* Ni12CoSb3 (P4/mmm, tetragonal): r2SCAN meta-GGA states at the Fermi level 0.85 per eV per atom
* V5Mn6Ge (Cmmm): r2SCAN meta-GGA states at the Fermi level 0.39 per eV per atom